With TASK, we obtain for Mg-site In (InMg) in MgPt2Al [#139] (1 in 8) an electronic density of states near the Fermi level (within about 0.4 eV) of 0.293 states/eV per atom.
With rMS-RPBEl, we obtain for Hf3Ge2 [#127] an electronic density of states near the Fermi level (within about 0.4 eV) of 0.659 states/eV per atom.